According to r2SCAN+rVV10, the etch step (*CH2)SiF2(CH3) + HF(g) + NH3(g) → *CH3 + NH3(g) + SiF3(CH3)(g) (HF breaking the last Si-C back bond, with NH3 as the proton's relay) on low-cristobalite SiO2(101) carrying 4.9 single silanol (≡Si–OH) sites per nm² (1.63 nm² surface cell) (remark: not checked against measurements) has an energy of the separated products relative to the separated reactants of -1.19 eV, a ΔE_rxn from isolated reactants to adsorbed products (before desorption) of -2.18 eV and a ΔE_des for removal of both gas-phase products of 0.99 eV.
According to rev-vdW-DF2, an antiparallel bilayer of BN sliding from Ab Ba to Ab Cb stacking (site order: bottom to top, uppercase = anion) (remark: not checked against measurements; sensitive to the choice of valence shells) has an interlayer binding energy (in Ab Ba stacking) of 19.94 meV/Å², a sliding barrier (out of Ab Ba stacking) of 5.48 meV per unit cell, a sliding barrier per area (out of Ab Ba stacking) of 1.005 meV/Å², a sliding barrier (out of Ab Cb stacking) of 1.62 meV per unit cell and a peak interlayer shear stress (out of Ab Ba stacking) of 291 MPa.
According to LDA, LaScO3 with the perovskite structure ((110) film, biaxial ε∥ = +2%, SG Pnma, pc axes a ≤ b, monodomain, 0 K, const. strain) (remark: not checked against measurements) has a static relative permittivity εr (lowest principal value) of 28.3, a second-largest eigenvalue of the total (electronic + ionic) dielectric tensor of 31.4 and a largest principal static dielectric constant of 35.4.
According to r²SCAN, Li on In's site in bixbyite In2O3 (Ia-3) (charge -2, C2 symmetry, atom: the defect's Li, with 6 O as neighbours) has an Einstein frequency along the stiffest axis (all other atoms fixed) of 316 cm⁻¹, an Einstein-oscillator wavenumber ν̃_E for one atom vibrating along its second-stiffest axis in an otherwise rigid lattice of 309 cm⁻¹ and an Einstein-oscillator wavenumber ν̃_E for one atom vibrating along its axis of smallest force constant in an otherwise rigid lattice of 239 cm⁻¹.
According to LAK on r2SCAN geometries, an O atom (bonded to 3 In and 1 Zn; 2.76 Å from the defect) at interstitial H (charge -1; as a hydroxyl; nearest metals In at 2.5 Å, In at 2.7 Å, Zn at 2.7 Å, In at 2.8 Å and Ga at 3.0 Å) in amorphous In-Ga-Zn oxide (In:Ga:Zn = 2:1:1) (remark: such values missed their lab check; a learned potential made the glass; metals trap two of the electrons, and in HSE06 such forms are almost never as stable as charge +1; includes a lasting rearrangement of the glass) has a ¹⁷O C_Q of 3.13 MHz.
According to ωB97X-D3(BJ), gaseous SnMe2(NH2)⁻ (singlet, anion of: amidodimethyltin) has a center-to-ligand d_min(Sn–C) of 2.221 angstrom, a largest Sn–C separation between centre and ligand of 2.238 angstrom, an internuclear separation R(Sn–N) of 2.141 angstrom, an angle C-Sn-C of 92 °, a smallest angle between Sn–C and Sn–N bonds at the same Sn atom of 93 ° and a maximum bond angle θ(C-Sn-N) of 96 °.
According to ωB97M-V/SMD//B3LYP-D4 with no outer waters, [Ir(NH3)3(H2O)3]⁴⁺ in aqueous solution (S = 1/2 state in an octahedral environment) has a lowest Wiberg bond order from Ir to ammonia of 0.56, a highest Wiberg bond order from Ir to ammonia of 0.58, a lowest Ir–H2O bond order (Wiberg) of 0.33 and a largest Ir–O(water) Wiberg bond index of 0.47.
At the ωB97M-V//ωB97X-D3(BJ) level, the gas-phase reaction CoCp(CO) + SiH(OSiH3)3 → CoH(Si(OSiH3)3)Cp(CO) (second reactant: a molecular model of a hydride; surface modeled: silica) (remark: not checked against measurements; the bond is only partly broken in the product) shows an enthalpy of reaction at 298 K of -82.0 kJ mol⁻¹, a Gibbs free energy of reaction at 100 °C and 1 bar of -1.4 kJ mol⁻¹, a Gibbs free energy of reaction at 200 °C and 1 bar of 20.3 kJ mol⁻¹, a Gibbs free energy of reaction at 300 °C and 1 bar of 41.8 kJ mol⁻¹ and a Gibbs free energy of reaction at 400 °C and 1 bar of 63.2 kJ mol⁻¹.
At the optB88-vdW//r2SCAN+rVV10 level, the reaction [CHO2]* + Ru(tmm)(CO)3 → [CHO2]Ru(tmm)(CO)2* + CO (Ru(tmm)(CO)3 = tricarbonyl(trimethylenemethane)ruthenium) at a full inhibitor layer of HCOOH (bound by HCOOH → CHO2* + ½ H2; 7.6 per nm²), less one molecule per cell, on pristine Ru(0001) (1.57 nm² supercell) (remark: not checked against measurements; from a constrained structure, not a true saddle) shows an ETS relative to the separated reactants of 1.78 eV and a barrier height measured from the adsorbed state of 2.56 eV.
At the rev-vdW-DF2 level, Mo(HN(CH3)2)(N(CH3)2)2N adsorbed on Mo/N-terminated β-Mo2N(001) shows a d_min(Mo_ads-Mo_surf) of 2.85 angstrom, a closest N(ads)–Mo(surf) contact of 2.05 angstrom, a d_max(Mo-N) within the adsorbate of 2.33 angstrom and a d_max(C-N) within the adsorbate of 1.48 angstrom.
At the HSE06 on r2SCAN geometries level, GaN (P63mc) (hexagonal wurtzite, (0001)[1-100] shear superimposed on a constant hydrostatic tensile preload of 2 GPa, other stresses relaxed, stress and strain zeroed after preloading) (remark: not checked against measurements) shows a theoretical strength in shear τth (estimated at the strain of the r²SCAN stress peak) of 22.0 GPa.
At the transition-state theory on optB88-vdW//r2SCAN+rVV10 level, the reaction Ru(EtCp)2 → C14H17Ru* + H* (by C-H scission; Ru(EtCp)2 = bis(ethylcyclopentadienyl)ruthenium) at a full inhibitor layer of pyridine (bound by pyridine → C5H4N* + ½ H2; 4.6 per nm²), less one molecule per cell, on bare Mo(110) (1.54 nm² cell, gas at 10 Pa) (remark: not checked against measurements; assumes that the H is carried off; the inhibitors move aside, over an unknown barrier; with estimated vibrations) shows a log10(r_net / s⁻¹) per site at 150 °C, competing reactions neglected of 0.8, a log10(r_net / s⁻¹) per site at 250 °C, competing reactions neglected of 0.3 and a log10(r_net / s⁻¹) per site at 350 °C, competing reactions neglected of 0.1.
At the r2SCAN+rVV10 level, the reaction O-H* + HfCl4 → O-HfCl3* + HCl (first ligand exchange) on hydroxyl-terminated α-Al2O3(0001), 15.3 bridging OH per nm² (1.37 nm² surface cell) (remark: not checked against measurements) shows an energy of adsorption before reaction, with negative values for bound states of -2.66 eV and an energy change from the separated reactants to the separated products, at the energetically preferred site found of -1.88 eV.
At the scalar-relativistic r2SCAN level, an isolated pair of neutral W and Au atoms (lowest electronic state found) shows a highest occupied molecular orbital energy at a separation of 0.45 Å of -3.39 eV, a highest occupied molecular orbital energy at a separation of 0.5 Å of -3.97 eV, a highest occupied molecular orbital energy at a separation of 0.6 Å of -4.28 eV, a highest occupied molecular orbital energy at a separation of 0.7 Å of -4.78 eV, a highest occupied molecular orbital energy at a separation of 0.8 Å of -4.92 eV and a highest occupied molecular orbital energy at a separation of 0.9 Å of -4.91 eV.
At the ωB97M-V without VV10//ωB97X-D3(BJ) level, gaseous MoO2Cl(OiPr) (name: chloro(isopropoxo)dioxomolybdenum) (remark: not checked against measurements) shows an orientationally averaged static electronic polarizability of 14.7 Å^3.
According to ωB97M-V//r2SCAN+rVV10, the reaction SiH3* + H* → SiH2* + H2(g) (elimination from an adsorbed fragment; the group's H leaves with the other site's H) at the two atoms of one dimer (Si-SiH3 and Si-H) on 2×1-reconstructed Si(001), otherwise H-terminated (2.36 nm² surface cell) (remark: not checked against measurements; the path's product lies well above the lowest) has an activation energy of the reverse reaction starting from the adsorbed products of 0.16 eV.
According to rev-vdW-DF2, the CH3N(CH2)CH3/Pt(111) adsorption system (remark: this method missed its lab check) has a formation energy referenced to gas-phase CH4, NH3 and H2 of 1.50 eV.
At the r2SCAN+rVV10 level, monoclinic (P21/c) Hf0.5Zr0.5O2 with Ge on 6.25% of the cation sites (clamped to the polar phase's (111) plane at +1% biaxial strain, in its own lowest orientation, one quasi-random Hf15Zr15Ge2O64 cell) (remark: not checked against measurements; the monoclinic phase is strongly distorted) shows a film energy relative to the polar orthorhombic phase (Pca2_1) film of 35.3 meV per formula unit.
At the LDA level, a superlattice of alternating rutile TiO2 and GeO2 layers in the (100) orientation (2 and 2 cation planes in turn, stress-free, space group Pmn21, the ideal rutile cell's axes) (remark: not checked against measurements) shows an a-axis lattice constant of 4.480 angstrom, a unit-cell edge length b of 4.473 angstrom, a lattice parameter c of 2.887 angstrom and a formula-unit volume of 28.93 Å^3.
According to rev-vdW-DF2//r2SCAN+rVV10, adsorption system of SiH2Cl2 on hydroxylated ZrO2(-111) (monoclinic phase), 4.5 bridging OH nm^-2 (adsorbed without dissociation, 0.75/nm²) (remark: not checked against measurements; at best metastable, as a reacted form is lower in r2SCAN+rVV10; a bond of the surface opens) has an electronic adsorption energy ΔE_ads, exothermic negative of -1.50 eV.
At the HSE06 on r2SCAN geometries level, an O atom (bonded to 3 In; to 4 In without the defect; 3.97 Å from the defect) at interstitial H (charge -1; as H on metal; nearest metals In at 1.9 Å, In at 1.9 Å, In at 3.0 Å, In at 3.1 Å and In at 3.4 Å) in amorphous In-Zn oxide (In:Zn = 2:1) (remark: such values missed their lab check; a learned potential made the glass; the structure isn't a minimum in HSE06; usually not the lowest form at this charge) shows a ¹⁷O C_Q of -2.59 MHz.
At the r2SCAN+rVV10 level, the reaction O-H* + MoO2Br2 → O-MoO2Br* + HBr on TiN(111) covered by a complete O layer continuing the N sublattice, with H on one third of the O atoms (0.93 nm² supercell) shows a dTS(H–Br) of the bond formed in the reaction of 1.52 angstrom, a dTS(Mo–O) of the bond formed in the reaction of 1.94 angstrom, a dTS(O–H) of the bond cleaved in the reaction of 1.49 angstrom, a dTS(Mo–Br) of the bond cleaved in the reaction of 3.33 angstrom, a minimum possible magnitude of the transition state's imaginary frequency of 83 cm⁻¹ and a ΔE_ZPE of the transition state with respect to the isolated reactants of -0.13 eV.
According to rev-vdW-DF2//r2SCAN+rVV10, the removal of one surface atom as H2O(g) on rearranged m-HfO2(001) slab with HBr adsorbed on the bare surface at an areal density of 11.4 nm⁻² (1.05 nm² surface cell) (remark: not checked against measurements; a rebuilt layer, which a real surface needn't reach; an upper bound) has a lowest-energy removal cost among the sites examined, any ligands taken off the surface of 1.68 eV.
According to transition-state theory on optB88-vdW//r2SCAN+rVV10, the reaction MoCl5 → MoCl4* + Cl* at a full inhibitor layer of 1-hexyne (bound by BuCCH → C6H9* + ½ H2; 5.4 per nm²), less one molecule per cell, on pristine W(110) (surface cell area 1.48 nm², p = 10 Pa) (remark: not checked against measurements; an unconfirmed saddle; other bonds change too; the adsorbed precursor is ionized, so this holds only at about one per cell; the inhibitors move aside, over an unknown barrier; the top may be a constrained point on the way into the layer; with estimated vibrations) has an activation energy for reaction out of the adsorbed state from the Arrhenius equation at 400 °C of 0.61 eV, a log10 of the forward rate constant from the adsorbed state (s⁻¹) at 400 °C of 6.8 and a log₁₀ of the forward reaction rate per surface site (s⁻¹) at 400 °C, back reaction ignored of 2.7.